Simulation summary

Calculations on the reaction MoO2(NH2)* → MoO2(NH)* + H* on Mo/N-terminated β-Mo2N(001) with optB88-vdW//rev-vdW-DF2 (remark: the same calculation in rev-vdW-DF2 missed its lab check) yield an intrinsic activation energy of the surface step, from the adsorbed reactant of 1.35 eV. With rev-vdW-DF2, we obtain for Ru(CH3C(O)CHC(CH2)O)(acac) adsorbed on Ru(10-15) (acac: acetylacetonate) a sum of net atomic Bader charges over the adsorbate of -1.29 e, a work function change upon adsorption at one adsorbate per 1.69 nm² of -0.46 eV and an upper end of the adsorbate's harmonic vibrational spectrum of 3070 cm^-1. With PBEsol, we obtain for the band of the antisymmetric N-H stretch of weakly hydrogen-bonded NH2 bonded to Ga (the lower in wavenumber of 2 such; 3 modes per cell) on GaN(0001) with 0.75 ML NH<sub>2</sub> and 0.25 ML NH<sub>3</sub> on the top-layer Ga atoms (simulation cell of 1.0 nm²) (remark: the slab has an unscreened polarization field) an intensity-weighted band centre (harmonic) of 3378 cm^-1. With LC-ωPBE-D3(BJ)/SMD//B3LYP-D4 with no outer waters, we obtain for [Co(H<sub>2</sub>O)<sub>6</sub>]²⁺ + C<sub>2</sub>H<sub>3</sub>N<sub>3</sub> ⇌ [Co(C<sub>2</sub>H<sub>3</sub>N<sub>3</sub>)(H<sub>2</sub>O)<sub>5</sub>]²⁺ + H<sub>2</sub>O in water (ligand, in any protonation state: 1,2,3-triazole) (remark: the same calculation in ωB97M-V/SMD missed its lab check; the method's mean absolute error on like measurements is 8.8 log units) a log10 of the association constant at 25 °C of 1.6. Calculations on the aqueous cleavage of the Si-O bond of SiH(OH)2-OSiH3 (a cluster model of hydrogen silsesquioxane) by H3PO4 (3 further explicit waters, etchant at 1 mol/L, associative path) with ωB97M-V/SMD//B3LYP-D4 (remark: this method missed its lab check) yield a Gibbs free energy of the reactant complex relative to the separated reactants at 25 °C of 19.5 kJ mol⁻¹, a G(TS1) − G(separated reactants) for Si–O formation at 25 °C of 53.9 kJ mol⁻¹, a G<sub>rel</sub> of the 1st intermediate (adduct, T = 25 °C, referenced to separated reactants) of 48.5 kJ mol⁻¹, a free energy of the hydrogen-transfer transition state TS2 with respect to the isolated reactants at 25 °C of 71.2 kJ mol⁻¹, a relative Gibbs energy of the adduct INT2 (25 °C, separated reactants as zero) of 68.6 kJ mol⁻¹ and a relative Gibbs energy of TS3 (Si-O scission, 25 °C, separated reactants = 0) of 68.9 kJ mol⁻¹. Calculations on a MoS<sub>2</sub> monolayer on a polar CuInP<sub>2</sub>Se<sub>6</sub> monolayer (2×2 MoS<sub>2</sub> overlayer on the face opposite Cu of a 1×1 polar layer strained to match it, polarization directed away from the overlayer) with optB86b-vdW (remark: not checked against measurements) yield a valence band offset (MoS<sub>2</sub> VBM minus polar-layer VBM) of -0.305 eV, a MoS<sub>2</sub> VBM with respect to the vacuum level below the polar layer of -5.668 eV, a CBM of MoS<sub>2</sub> relative to the CBM of the polar layer of 0.394 eV and an E<sub>CBM</sub>(MoS<sub>2</sub>) − E<sub>vac</sub>(below the polar layer) of -3.929 eV. Calculations on a surface O atom (bonded to H, and to P of the adsorbate; 1.8 Å above the adsorbate-free surface's top heavy atom) beside reacted PH3 (split into HP (on Ir and O), OH (with O from the slab, with no bond to the surface) and H (on Ir)) on Ir(111) surface with a 1/4 ML (2×2) oxygen overlayer in fcc hollow sites (surface coverage 0.98 nm⁻²) with r2SCAN ΔSCF on r2SCAN+rVV10 geometries (remark: its lab check passed, but had no case like this; other products may be lower) yield an O 1s BE (vs. E<sub>F</sub>, one-point calibration to experiment) of 531.96 eV. Calculations on gaseous Si3O3Cl6 (SMILES Cl[Si]1(Cl)O[Si](Cl)(Cl)O[Si](Cl)(Cl)O1) (from the crystal with space group P-1, 2 formula units per primitive cell) with rev-vdW-DF2 yield a total dipole moment μ<sub>tot</sub> of 0.00 D, a lowest harmonic frequency of 21 cm^-1, a mean r(Si–Cl) of 2.025 angstrom and a mean r(Si–O) of 1.640 angstrom. With ωB97M-V/SMD//B3LYP-D4, we obtain for the H<sub>2</sub>O<sub>2</sub>-induced oxidation in water of the Ge–Si linkage in a Ge(GeH<sub>3</sub>)<sub>2</sub>(OH)–SiH<sub>3</sub> cluster representing SiGe (extra explicit H2O: 3, etchant: 1 mol/L, reaction type: multistep oxidation) (remark: this method missed its lab check; ωB97M-V's barriers for Ge and SiGe are far above those from measured etch rates) a gas-phase electronic contribution to the activation free energy at 25 °C of -34.3 kJ mol⁻¹, an implicit solvation contribution to the free energy barrier at 25 °C of 71.6 kJ mol⁻¹, a contribution of the zero-point energy change to the free energy of activation at 25 °C of 3.2 kJ mol⁻¹, a thermal correction to ΔH‡ at 25 °C (ZPE not included) of -0.7 kJ mol⁻¹ and an entropic contribution (−TΔS‡) to the Gibbs free energy of activation at 25 °C of 55.7 kJ mol⁻¹. Calculations on Zn incorporated on the Si sublattice in β-silicon nitride (total magnetization (μB): 1 for q = +1, 2 for q = 0) with HSE06 (remark: the spin is unsure; a lower electronic state was found; one vibration describes it poorly; such barriers missed their lab check, and real ones can be far lower) yield a classical thermal barrier for electron capture from the 1D configuration-coordinate model, starting charge state +1 of 1.27 eV. Calculations on D024 HfPt3 [P63/mmc] (r2SCAN structure) with r2SCAN + Boltzmann transport with a constant mean free path (remark: this method missed its lab check; the bands' parts of the mean Hall coefficient nearly cancel, so unequal scattering could change even its sign) yield an effective carrier density derived from the magnitude of the averaged Hall coefficient at 295 K of 0.885 ×10²² cm⁻³ and a Hall mobility per nm of mean free path at 295 K of 0.992 cm²/(V s). With r2SCAN, we obtain for an O atom (bonded to 2 In and 1 Zn; 3.81 Å from the defect) at an O vacancy holding one H (charge -1; as H on metal; the missing O was bonded to 2 In, 1 Ga and 1 Zn; nearest metals Zn at 1.6 Å, In at 2.0 Å, In at 2.7 Å, Ga at 3.3 Å and Zn at 3.4 Å) in amorphous InGaZnO<sub>4</sub> with a low mass density of 5.53 g cm⁻³ (remark: not checked against measurements; a learned potential made the glass; metals trap two of the electrons, and in HSE06 such forms are almost never as stable as charge +1; includes a lasting rearrangement of the glass; without the cell's charged background, about 0.2 eV higher per unit of positive charge; with the core hole its sign may differ) an initial-state oxygen 1s core-electron binding energy minus its mean value in the film without defects of -0.26 eV and an initial-state O 1s core-level binding energy shift relative to the same atom in the defect-free structure of -0.26 eV. With r2SCAN+rVV10, we obtain for the reaction H* + H* → H2(g) (recombinative desorption) at neighbouring atoms of two dimers in one row (Ge-H and Ge-H) on otherwise clean Si(001)-2×1, with its top three layers of Ge (surface supercell of 2.36 nm²) a R(H-H) in the transition-state geometry, new bond of 0.84 angstrom, a R(Ge-H) in the transition-state geometry, shorter of the two bonds broken of 2.08 angstrom, a TS bond length of the longer of the two Ge–H bonds that are cleaved of 2.10 angstrom and a lower limit of the transition-state imaginary frequency of 85 cm^-1. Calculations on an isolated pair of neutral P and In atoms (lowest electronic state found, relative to the separate atoms) with scalar-relativistic PBE0 (remark: not checked against measurements) yield a potential energy of interaction with the atoms 2 Å apart of -0.276 eV and a potential energy of interaction with the atoms 2.2 Å apart of -1.463 eV. With harmonic transition-state theory on rev-vdW-DF2, we obtain for the reaction Ti(NH2)Br3* → Ti(NH)Br3* + H* on N/Ti-terminated TiN(100) (remark: this method missed its lab check on barriers) a lg(k<sub>fwd</sub>/s⁻¹) at 200 °C of 0.2, a lg(k<sub>fwd</sub>/s⁻¹) at 300 °C of 2.4, a lg(k<sub>fwd</sub>/s⁻¹) at 400 °C of 4.0 and a log10(k<sub>rev</sub>/s⁻¹) at 300 °C, per site at unit coverages of 7.8. Calculations on a vacancy of Ga in zinc-blende GaP [F-43m] (charge -3, atom: Ga with 4 P at 2.31 to 2.39 Å, 3.8 Å from the defect) with PBEsol ΔSCF on r2SCAN geometries (remark: such values missed their lab check, which had only other elements) yield a binding-energy shift of the Ga 2p photoemission peak from its position in the defect-free material of -0.96 eV. Calculations on the reaction (CH3)3CNH* → (CH3)3CN* + H* on Mo(110) with r2SCAN+rVV10//rev-vdW-DF2 (remark: the same calculation in rev-vdW-DF2 missed its lab check) yield an intrinsic activation energy of the surface step, from the adsorbed reactant of 0.32 eV. Calculations on Ge on Sn's site in rutile SnO2 [P42/mnm] (neutral, 1e20 defects/cm³) with HSE06 (partly with r2SCAN force constants) + T-matrix and Boltzmann transport (remark: the same calculation in r2SCAN missed its lab check) yield a κ<sub>L</sub> (⊥ c, 300 K) of 37.5 W/m·K and a lattice thermal conductivity along the c axis at room temperature of 55.2 W/m·K. Calculations on the gas-phase dissociative ionization e⁻ + Me2S → SMe⁺ + CH3 + 2 e⁻ (parent molecule: dimethyl sulfide) with ωB97M-V//ωB97X-D3(BJ) (remark: not checked against measurements) yield a 0 K thermochemical threshold energy of 12.31 eV. Calculations on the surface dissociation step CH<sub>3</sub>NCH<sub>2</sub>* + * → CH<sub>2</sub>NCH<sub>2</sub>* + H* on Al/Co-terminated CoAl(110) with rev-vdW-DF2 yield a d<sub>TS</sub>(C-H), breaking bond of 1.47 angstrom, a ν‡ (magnitude of the imaginary frequency, fixed slab) of 702 cm^-1, a total net Bader charge of the adsorbed species in the TS geometry of -0.84 e and a ΔZPE‡ (forward) of -0.09 eV. Calculations on free-standing pristine h-BN monolayer with one Re adatom with rev-vdW-DF2 on r2SCAN+rVV10 geometries (remark: not checked against measurements; assumes that the spin changes freely) yield an E<sub>b</sub> for penetration through the sheet, from the landing site of 4.31 eV. With HSE06 ΔSCF, we obtain for an Al atom (bonded to 4 O at 1.69 to 1.99 Å; 3.2 Å from the defect's centre; 1.2 Å into the amorphous Al2O3 from the interface) at an O vacancy with added 2 H (charge +4; 0.3 Å into the amorphous In3GaZn2O8 from the interface) in a stack of amorphous Al<sub>2</sub>O<sub>3</sub> on an amorphous In<sub>3</sub>GaZn<sub>2</sub>O<sub>8</sub> substrate (remark: atoms' shifts narrowly missed their lab check; one small model of the interface; includes a wider rearrangement of the stack; the passivant doesn't stay bonded at the defect; a lower structure may be missing; the frozen core made Al's shifts 12% off in test molecules) an Al 2p BE shift vs. the same atom without the defect of 1.55 eV. With DLPNO-CCSD(T)/CBS//B3LYP-D4 plus ωB97M-V/SMD solvation, we obtain for HF attack on SiCl<sub>3</sub>-Cl with Si–Cl cleavage in water (associative pathway, 3 additional explicit waters, etchant concentration 1 mol/L) (remark: this method missed its lab check) a Gibbs energy of activation at 25 °C taken as the largest increase from the reactants or any preceding minimum of 68.9 kJ mol⁻¹ and a base-10 logarithm of the per-bond Eyring rate in s⁻¹ at 25 °C and an etchant concentration of 1 mol L⁻¹ of 0.7. Calculations on a rearranged form of bare monoclinic HfO2(001), after replacing 11.4 O per nm² by S (cell area 1.05 nm²) with HSE06//r2SCAN+rVV10 (remark: a rebuilt layer, which a real surface needn't reach) yield an energy of the highest occupied electronic state in the slab's upper half, with the vacuum level at zero of -7.49 eV and a lowest unoccupied state in the upper half of the slab, referenced to the vacuum level of -4.81 eV.